DFT results

Crystal, Space group, Functional, Elastic tensor component C44 [GPa], Poisson's ratio (Voigt–Reuss–Hill average), Longitudinal sound speed in the polycrystalline material [km s⁻¹], Transverse sound velocity vt of the polycrystalline aggregate [km s⁻¹], θD^el [K]
tetragonal intermetallic ZrSn2, #141, PET-OMat-S (machine-learned potential), 37.31, 0.290, 4.064, 2.211, 255.3